At the r²SCAN+rVV10 level, Ga₅P₃Te₃ (Pmm2, orthorhombic) shows a net magnetization of 0.00 Bohr magnetons per atom.